Computed values

Crystal & Case & Theory & Remark & Mean atomic charge of Si from Bader analysis [e] & Mean atomic charge of Hf from Bader analysis [e] & Mean atomic charge of Zr from Bader analysis [e] & Mean atomic charge of Ce from Bader analysis [e] & Mean atomic charge of O from Bader analysis [e] \\
\hline
Hf$_{0.5}$Zr$_{0.5}$O$_2$ in the tetragonal P42/nmc phase with 3.12% silicon and 3.12% cerium substitution on the cation sublattice & cell and ions relaxed to zero stress, single Hf$_{15}$Zr$_{15}$SiCeO$_{64}$ SQS cell & r2SCAN+rVV10 & the tetragonal cell is distorted, and is tetragonal only on average & 3.31 & 2.74 & 2.70 & 2.42 & -1.36 \\